{"formula": "ordered Ga₀.₅Al₀.₅Sb", "sg": "No. 25", "xc": "PBEsol", "mean atomic volume [Å³/atom]": 29}
{"formula": "Hf₂CoNiSi₄", "sg": "No. 6", "xc": "optPBE-vdW", "remark": "doubtful: it includes the strain energy of another functional's geometry", "formation enthalpy [eV per atom]": -0.5}
{"formula": "PtCoAl", "sg": "No. 12", "xc": "LDA", "net magnetization [μB per atom]": 0.3}
{"formula": "TaNbCo4", "sg": "P-3m1", "xc": "AM05", "remark": "doubtful: it includes the strain energy of another functional's geometry", "formation enthalpy [eV per atom]": -0.2}
{"formula": "Mn₃Pt₁₂Cu", "sg": "No. 123", "xc": "PBEsol", "B0 [GPa]": 252}
{"formula": "Hf₂NbGe₂", "sg": "No. 127", "xc": "PET-OMat-S (machine-learned potential)", "single-crystal elastic constant C44 [GPa]": 103.0, "Hill-averaged Poisson ratio": 0.253, "longitudinal wave velocity of the polycrystalline aggregate [km/s]": 5.005, "vt (polycrystal) [km/s]": 2.880, "θD^el [K]": 361.8}
{"formula": "LaFe₂Ge", "sg": "No. 194", "xc": "optPBE-vdW", "D(E) averaged from about 0.2 eV below to about 0.2 eV above EF [states/eV per atom]": 0.694, "spin polarization near EF [%]": 7.85, "max. atomic spin moment ms [μB]": 1.463}
{"formula": "Zr₂Mn₃Sb₄", "sg": "No. 10", "xc": "PBE", "max. atomic spin moment ms [μB]": 3.440}